Ba$_2$MgNpO$_6$ (Fm$\bar{3}$m, cubic) by r2SCAN => formation energy -3.2 eV/atom; vs observed: formation enthalpy = -3096.9 kJ/mol (298.15 K)
Sr2Au4Sn3Sb (P-4m2) by r2SCAN => formation energy -0.6 eV/atom